TaCu2Al (#123) (on the lattice of TaRh2Al) was studied in HSE06 (remark: without LO-TO splitting), where its highest zone-center phonon equals 270 cm-1.
Hf2CrIn (#123) was studied in HSE06 (remark: without LO-TO splitting), where its highest zone-center phonon equals 239 cm-1.